DFT results

At the DFT-r2SCAN level, SiZr₃(510) surface in P4₂/n, No. 86 shows a workfunction of 3.53 eV.

According to r2SCAN+rVV10, the (102) surface of Ta5Mo in P4/mmm has a workfunction of 4.54 eV.